{"compound": "tetragonal Pr2SrSe4", "space_group": "#122", "method": "r²SCAN+rVV10", "hole mass (in the ab plane) [m_e]": 0.62, "hole mass (along c) [m_e]": 10}
{"compound": "triclinic V2TaO6", "space_group": "#1", "method": "r²SCAN+U", "hole mass (at 30° from [1−11]) [m_e]": 12, "hole mass (at 8° from [10−1]) [m_e]": 32}